We ran B3LYP-D4/C-PCM on the first transition state in the aqueous oxidation of the Si-Si bond of Si(SiH3)(CH3)(OH)-SiH3 (a cluster model of silicon with carbon) by H2O2 (3 further explicit waters, etchant at 1 mol/L, multistep oxidation; at this point: Si-O forms and 2 H transfers) and found that its Si–Si distance to the leaving group is 2.377 angstrom, its imaginary frequency (absolute value) is 539 cm-1, its r(Si–O, forming) is 1.934 angstrom and its forming bond–leaving group bond angle is 91 deg. When interfacial H in the Ru(0001)/Ti(0001) coincidence cell (one impurity atom per 1.01 nm², near-coincidence match of 16:13 surface cells, in-plane rotation 13.9°, misfit accommodated by straining the titanium 2.2% and 2.2%) is calculated with RPBE (remark: the same calculation in r2SCAN missed its lab check; an idealized interface, with no sites tried inside the Ti; the conductor would break within itself first), the effect of solute on work of separation, per solute atom, Rice-Wang (positive = cohesion-enhancing, negative = embrittling), Ru-side fracture surface carrying the solute is 0.06 eV. When an In atom (bonded to 5 O; 3.84 Å from the defect) at an O vacancy (charge +2; the missing O was bonded to 2 Ga and 1 Zn; nearest metals Zn at 1.7 Å, Ga at 2.6 Å, Ga at 2.8 Å, Ga at 3.6 Å and Ga at 3.7 Å) in amorphous InGaZnO4 of low density (5.24 g/cm³) is calculated with r²SCAN (remark: not checked against measurements; a learned potential made the glass; includes a lasting rearrangement of the glass; without the cell's charged background, about 0.2 eV higher per unit of positive charge; with the core hole its sign may differ), the initial-state In 1s binding energy relative to the average for indium in the defect-free film is -0.06 eV and the In 1s BE shift (initial state only, same atom, defective minus pristine) is 0.06 eV. We ran PBEsol on r2SCAN+rVV10 geometries on a free-standing (110) film of 8 cation layers cut from tetragonal (P42/nmc) Hf0.5Zr0.5O2 (indexed on a 3.6 × 3.6 × 5.2 Å cell, Hf and Zr in alternate planes, with 2 × (O replaced by 2 F) on each face per 26 Å² cell) (remark: not checked against measurements; it may have no barrier to the lower form; only metastable) and found that its specific surface energy (mean of both faces, relative to the crystal and free HF and H2O at 0 K) is -1.3 J/m2, its formation energy relative to bulk monoclinic P21/c and gas-phase HF and H2O at 0 K is -158.4 meV per cation, its formation energy of the F-substituted slab from the clean slab and HF with loss of H2O, per O replaced by 2 F (negative if favourable) is -2.474 eV and its size of the vacuum-level shift from one face to the other is 0.07 eV.